Ru (elemental ruthenium), (0001) face, 12.9 Å thick film by PET-OMat-S (machine-learned potential) => surface energy 2.46 J/m2